{"formula": "InTe", "sg": "R3m", "case": "sheet, 1 layer", "xc": "PBE+D3(BJ)", "electron affinity [eV]": 3.9}
{"formula": "Hf2V2GeSi", "sg": "P4mm", "case": "neutral Hf vacancy (13-fold site), 24-atom cell", "xc": "DFT (LDA)", "density of states within about 0.4 eV of the Fermi level [states/eV per atom]": 0.638}
{"formula": "NbTaPdS6", "sg": "Cm", "case": "neutral Ta_i defect, 27-atom supercell, elemental reference states", "xc": "DFT-PBE", "remark": "doubtful: it includes the strain energy of another functional's geometry", "defect formation energy [eV]": -0.4}
{"formula": "CdAu2Ca", "sg": "Fm-3m", "case": "Li_Au defect, 1 out of 16", "xc": "DFT-PBEsol", "substitution energy [eV]": 0.3}
{"formula": "MoW3S8", "sg": "Cm", "case": "freestanding sheet, 2-layer slab", "xc": "DFT (LDA)", "remark": "doubtful", "electron affinity [eV]": 4.3}
{"formula": "BaSrCl4", "sg": "P4/mmm", "case": "(101) surface, 4.1 Å film", "xc": "HSE06@PBE", "computed smallest direct gap [eV]": 6.266}
{"formula": "AlY3N4", "sg": "P-43m", "case": "neutral V_Al defect, supercell of 32 atoms", "xc": "DFT-PBEsol", "remark": "doubtful: the moment doesn't fit the electron count, so bands are partly filled on this k-mesh", "net spin moment of the cell [μB]": 2.178, "largest spin moment on one atom [μB]": 0.104}
{"formula": "Pd", "xc": "DFT-PBEsol", "density of states within about 0.2 eV of the Fermi level [states/eV per atom]": 2.263, "mean Fermi velocity [10⁵ m/s]": 2.778}
{"formula": "Ga3Al3N3As2P", "sg": "P31m", "case": "Si substituting for Ga (3-fold site), 1 in 9", "xc": "DFT-r2SCAN", "mean distance from the doped site to its 3 nearest neighbours [Å]": 1.779, "change in volume per atom [%]": 5.855}
{"formula": "MgGeO3", "sg": "R32", "xc": "SevenNet-0 (machine-learned potential)", "bulk modulus [GPa]": 167, "expt.": "MgGeO3 (ilmenite, R-3): bulk modulus 187 GPa (powder, isothermal, K' assumed 4, cubic anvil press XRD)"}
{"formula": "Al4AsP3", "sg": "P-43m", "xc": "AM05", "remark": "doubtful: it includes the strain energy of another functional's geometry", "energy of formation [eV/atom]": -0.5}
{"formula": "CeBaNaAsO6", "sg": "F-43m", "case": "neutral Na_Ce defect, 40-atom supercell, elemental reference states", "xc": "TPSS", "remark": "doubtful: it includes the strain energy of another functional's geometry", "defect formation energy [eV]": 9.5}
{"formula": "TiRu2NbO8", "sg": "Cmm2", "case": "neutral Nb-on-Ru antisite (site 1 of 2), 24-atom cell, from the pure elements", "xc": "DFT-PBEsol", "defect formation energy [eV]": -5.1}
{"formula": "SnRbCsI6", "sg": "F-43m", "xc": "MACE-MPA-0 (machine-learned potential)", "bulk modulus [GPa]": 9}
{"formula": "Al2PAs", "sg": "R3m", "case": "(11-20) surface plane, 13.8 Å thick film", "xc": "PBE+D3", "electron affinity [eV]": 4.5}
{"formula": "AuIn2", "sg": "Fm-3m", "case": "(111) surface, 11.3 Å film", "xc": "DFT-PBE", "density of states within about 0.2 eV of the Fermi level [states/eV per atom]": 0.483}
{"formula": "In6Al2Sb5As3", "sg": "C2", "xc": "AM05", "energy of formation [eV/atom]": -0.1}
{"formula": "WNbSe2S2", "sg": "P3m1", "case": "neutral V_W defect, 24-atom supercell, elemental reference states", "xc": "PBE+D3(BJ)", "defect formation energy [eV]": 5.2}
{"formula": "Ga2TaScAs2", "sg": "F222", "case": "(110) surface plane, 8.8 Å thick film", "xc": "DFT-PBEsol", "mean distance to the nearest neighbour [Å]": 2.583, "distance between the film's outermost nuclei [Å]": 9.784, "shortest distance between two atoms [Å]": 2.443}
{"formula": "PdSeS", "sg": "Pca2_1", "case": "(010) surface plane, 17.1 Å thick film", "xc": "optB88-vdW", "remark": "doubtful: it includes the strain energy of another functional's geometry", "surface energy [J/m2]": 0.8}
{"formula": "alpha-Bi", "case": "(0001) surface plane, 7.7 Å thick film", "xc": "PET-MAD-S 1.6 (machine-learned potential)", "surface energy [J/m2]": 0.2, "expt.": "Bi (phase not stated): mean surface energy 0.5 J/m² (513 K)"}
{"formula": "CaPbMo2O8", "sg": "I-4", "case": "Cl substituting for O (site 1 of 2), 3.12% Cl", "xc": "DFT-PBEsol", "computed widest gap near the Fermi level [eV]": 1.907, "computed gap between filled and empty levels [eV]": 0.472}
{"formula": "Ge3SSeTe", "sg": "P3m1", "case": "(11-20) surface, 9.9 Å film", "xc": "AM05", "electron affinity [eV]": 4.0}
{"formula": "SnSiO4", "sg": "P-42_1m", "case": "neutral V_O defect (next to 2 Si and 1 Sn), supercell of 24 atoms", "xc": "DFT-r2SCAN", "computed widest gap near the Fermi level [eV]": 2.395, "computed gap between filled and empty levels [eV]": 2.395}